compound & space group & system & method & result \\
\hline
orthorhombic HfO2 & Pca2_1 & copper in an interstitial position & DFT-r2SCAN & nearest-neighbor Cu-O distance (charge state +3) 1.81 Å; nearest-neighbor Cu-O distance (charge state +2) 1.85 Å; nearest-neighbor Cu-O distance (charge state -1) 2.01 Å \\
MgO & Fm-3m & interstitial Cu & DD-RSH-CAM & nearest-neighbor Cu-O distance (charge state +2) 1.79 Å; nearest-neighbor Cu-O distance (charge state +1) 1.94 Å; nearest-neighbor Cu-O distance (charge state 0) 2.01 Å; nearest-neighbor Cu-O distance (charge state -1) 2.13 Å \\